Calculated properties

Compound  System  Method  Remark  Result
Si–O bond scission in Si(CH3)2(OH)-OH, a molecular model of low-k organosilicate glass, via acidic hydrolysis with H3O⁺ in water  3 added explicit waters, c(etchant) = 1 mol/L, along the associative path  PBE0-D3(BJ)/SMD//B3LYP-D4  this method missed its lab check; in ωB97M-V/SMD it lies below a neighboring minimum, so is no barrier from that side; probably too high, as the hydronium must stay beside the bond  free energy of TS1 (Si–O formation with H transfer) relative to the isolated reactants at 25 °C 74.6 kJ mol⁻¹; relative Gibbs energy of TS2 (Si-O cleavage and H transfer, 25 °C, separated reactants = 0) 73.3 kJ mol⁻¹
HF attack, with H3O⁺, on the Si-Si bond of SiHF-Si in water, at an edge site of a ten-atom Si cluster capped with H that models a Si(100) surface  1 M pre-complexed etchant, +3 explicit H2O, associative route  PBE0-D3(BJ)/SMD//B3LYP-D4  this method missed its lab check; in ωB97M-V/SMD it lies below a neighboring minimum, so is no barrier from that side  free energy of TS1 (Si–F formation with H transfer) relative to the isolated reactants at 25 °C 52.2 kJ mol⁻¹
the aqueous oxidation of the In-Sb bond of InCl2(H2O)-SbH2 (a cluster model of InSb) by Br2  3 further explicit waters, etchant at 1 mol/L, multistep oxidation  r²SCAN-D4/SMD//B3LYP-D4  this method missed its lab check; no saddle was found, so a constrained structure stands in for it; in ωB97M-V/SMD it lies below a neighboring minimum, so is no barrier from that side; includes the metal's uptake of water; the metal may hold too few waters  G(TS1) − G(separated reactants) for Sb–Br formation and Br–Br scission at 25 °C 21.6 kJ mol⁻¹
aqueous reaction of water with the SiCN model cluster SiF3-NHCH3 that breaks the Si–N bond  associative pathway in pure water, 3 extra explicit H2O  DLPNO-CCSD(T)/CBS//B3LYP-D4 plus ωB97M-V/SMD solvation  this method missed its lab check; in ωB97M-V/SMD it lies below a neighboring minimum, so is no barrier from that side  G_rel of the 1st TS (forming Si–O bond, 25 °C, zero at separated reactants) 26.2 kJ mol⁻¹; free energy of the third transition state (2 hydrogen transfers) relative to the isolated reactants at 25 °C 28.0 kJ mol⁻¹